Computed values

* LaYPS (R3m, No. 160), neutral sulfur vacancy (V_S), 52-atom cell, from the pure elements: rev-vdW-DF2 (remark: doubtful: it includes the strain energy of another functional's geometry) formation energy 5.0 eV
* RbFeO6I (P312, No. 149), neutral interstitial iodine (I_i), 27-atom cell: LDA+U (remark: doubtful: the moment doesn't fit the electron count, so bands are partly filled on this k-mesh) net spin moment of the cell 12.02 μB, largest spin moment on one atom 3.619 μB
* Ga9NAs8 (P31m, No. 157), neutral arsenic vacancy (V_As) (site 3 of 3), 36-atom cell, from the pure elements: MACE-MPA-0+D3(BJ) (machine-learned potential) formation energy 2.3 eV
* TaMo3Si2Ge6 (Pm, No. 6): HISS density of states within about 0.4 eV of the Fermi level 0.156 states/eV per atom
* Mg2CuAl, film, in (0001) orientation,, about 13 Å thick (on the ordered crystal's own axes), with Zn for the outermost Mg: r²SCAN density of states within about 0.2 eV of the Fermi level 0.283 states/eV per atom
* Al2AsBi(110) surface (I-42d, No. 122), 10.6 Å film: HSE electron affinity 4.2 eV
* Ca2AgCu3Sn4 (P-4m2, No. 115): HISS density of states within about 0.4 eV of the Fermi level 0.312 states/eV per atom
* Ca2SnS2O2 (Pbam, No. 55): SCAN (remark: doubtful: it includes the strain energy of another functional's geometry) formation energy -2.0 eV/atom
* ordered Si0.5Ge0.5O2(010) surface (Cmmm, No. 65), 12.3 Å film: GGA-PBEsol electron affinity 5.5 eV
* NiO (R-3m), Si substituting for O, 1 in 32: PBEsol+DMFT largest lasting moment of a d shell in the paramagnet 1.881 μB, largest instantaneous moment of a d shell 1.911 μB
* ordered CaAl0.75Ga0.25AsO (Cm, No. 8): r²SCAN+D3(BJ) theoretical band gap 2.1 eV
* wurtzite-stannite Cu2HgSiS4, arsenic-on-mercury substitution (As_Hg), 1 in 4: r²SCAN lattice constant a 7.745 Å, lattice constant b 6.345 Å, lattice constant c 6.278 Å, mean distance from the doped site to its 4 nearest neighbours 2.626 Å, change in volume per atom 0.360 %
* Zr4FeGa (P4/mcc), (110) surface, 4.6 Å film: r²SCAN+rVV10 surface energy 1.9 J/m2
* TaNiGa(10-10) surface (P-62m, No. 189), 21.7 Å film: HISS theoretical band gap 0.0 eV
* MnPtCuAl (F-43m, No. 216): DFT-LDA density of states within about 0.2 eV of the Fermi level 0.511 states/eV per atom, mean Fermi velocity 4.878 10⁵ m/s, spin polarisation near the Fermi level -25.12 %, largest spin moment on one atom 3.233 μB
* Mg2Ge3O8 (P63mc, No. 186), neutral magnesium vacancy (V_Mg) (6-fold site), 26-atom cell, from the pure elements: GGA-PBEsol formation energy 9.3 eV
* YPd5Sn (P4/mmm, No. 123), neutral yttrium-on-tin antisite (Y_Sn), 28-atom cell, from the pure elements: r²SCAN+SOC formation energy 0.5 eV
* Pt2In3 (C2/m, No. 12): HSE volume 20 Å³/atom
* Ga5AlP4Sb2 (Pmm2, No. 25), tellurium-on-antimony substitution (Te_Sb), 1 in 8: MACE-MPA-0 (machine-learned potential) substitution energy -0.4 eV
* Rb3PtH5 (P4/mbm), Au substituting for Pt, 1 in 4: revTPSS net spin moment of the cell 1 μB, largest spin moment on one atom 0.083 μB
* Ag2InNiF8 (P2/m, No. 10), neutral fluorine vacancy (V_F) (next to 1 In), 24-atom cell: PBEsol+DMFT largest lasting moment of a d shell in the paramagnet 1.924 μB, largest instantaneous moment of a d shell 1.944 μB
* Hg2ZnSe3(11-20) surface (P3m1, No. 156), 4.2 Å film: HSE electron affinity 3.8 eV
* hexagonal dichromium nitride: GGA-PBEsol density of states within about 0.4 eV of the Fermi level 1.044 states/eV per atom
* ordered Ba0.5Sr0.5Au2AlSn (Imma, No. 74): r²SCAN energy of mixing from BaAu2AlSn and SrAu2AlSn in the P4/nmm structure 1.169 meV/atom
* PtPd6Au2 (C2/m, No. 12): SevenNet-l3i5 (machine-learned potential) volume 16 Å³/atom
* ordered Y4CSe0.5S1.5 (C2/m, No. 12): GGA-PBEsol volume 22 Å³/atom
* MnNi6Zn (P4/mmm, No. 123), neutral nickel vacancy (V_Ni) (site 2 of 2), 32-atom cell: optB88-vdW density of states within about 0.4 eV of the Fermi level 1.202 states/eV per atom, spin polarisation near the Fermi level -9.47 %, net spin moment of the cell 21.84 μB, largest spin moment on one atom 3.222 μB
* NbWS3Se (P3m1, No. 156), phosphorus-on-selenium substitution (P_Se) (site 1 of 2), 12.5% P: r²SCAN (remark: doubtful: the cells may differ in a second way, such as a distortion that only some of them made, so their differences needn't come from the stated change) density of states within about 0.4 eV of the Fermi level 0.433 states/eV per atom
* Ti4TaAl5 (P2/m, No. 10), neutral aluminum vacancy (V_Al) (site 1 of 3), 30-atom cell: HSE density of states within about 0.4 eV of the Fermi level 0.558 states/eV per atom
* AgBrCl, neutral Ag vacancy in a sheet, 36-atom cell: r²SCAN+D3(BJ)-ATM density of states within about 0.4 eV of the Fermi level 0.694 states/eV per atom
* WTiO4(001) surface (P21, No. 4), 10.1 Å film: HSE electron affinity 5.5 eV
* CoNi5(11-20) surface (P-6m2, No. 187), 7.3 Å film: HSE (remark: doubtful: the run may have ended in a false, metastable or unconverged electronic or spin state) magnetic moment 1.0 μB/atom